With transition-state theory on ωB97M-V//r2SCAN+rVV10, we obtain for the reaction O-H* + Hf(NMe2)4 → O-Hf(NMe2)3* + HNMe2 (Hf(NMe2)4 = tetrakis(dimethylamido)hafnium) at a full inhibitor layer of (dimethylamino)trimethylsilane (bound by SiMe3(NMe2) + H* → SiC3H9* + C2H7N; 3.1 per nm²) on HfO2(-111) (monoclinic, hydroxylated, terminal OH 2.3/nm², bridging OH 2.3/nm²) (at a gas pressure of 10 Pa, in a 1.31 nm² simulation cell) (remark: not checked against measurements; from a constrained structure, not a true saddle; with estimated vibrations) a log10 of the rate constant of the reaction from the adsorbed state in s⁻¹ (250 °C) of -35.8. Calculations on the reaction O-[C5H10F3Si]* + Ru(EtCp)2 → O-Ru(EtCp)* + [C5H10F3Si]EtCp (Ru(EtCp)2 = bis(ethylcyclopentadienyl)ruthenium) at a full inhibitor layer of (dimethylamino)dimethyl(3,3,3-trifluoropropyl)silane (bound by SiMe2(C2H4CF3)(NMe2) + H* → SiC5H10F3* + C2H7N; 2.1 per nm²) on OH-terminated amorphous SiO2 (4.1 OH nm⁻²) (at a gas pressure of 10 Pa, in a 1.45 nm² simulation cell) with transition-state theory on ωB97M-V//r2SCAN+rVV10 (remark: not checked against measurements; a higher saddle may lie on the way; one patch of a glass that a learned potential made; the slab has a lower form; with estimated vibrations) yield a log10 of the rate constant of the reaction from the adsorbed state in s⁻¹ (250 °C) of -24.3.